First-principles data

In3Au2AlSb6 [C222]; SevenNet-0 (machine-learned potential); bulk modulus 46 GPa
ordered In₀.₅Ga₀.₅S [P-6m2, no. 187]; PET-OMat-S+D3(BJ) (machine-learned potential); bulk modulus 32 GPa
KScZr₂O₆ [Amm2, no. 38]; MACE-MPA-0+D3(BJ) (machine-learned potential); bulk modulus 129 GPa
rock salt YSb, lattice parameters set to YBi values; PBE; bulk modulus 47 GPa; vs measured: unstrained YSb (NaCl type, Fm-3m): bulk modulus = 66 GPa
NbTaCSi [R3m]; MACE-MPA-0 (machine-learned potential); bulk modulus 176 GPa
ordered MnP₀.₅As₀.₅ [Pmn2₁, no. 31]; MACE-MPA-0 (machine-learned potential); bulk modulus 115 GPa
CaMn₂Se₄ [Fd-3m, no. 227]; MACE-MPA-0 (machine-learned potential); bulk modulus 60 GPa
InGa₅P₆ [Cm, no. 8]; GFN1-xTB (tight binding); bulk modulus 71 GPa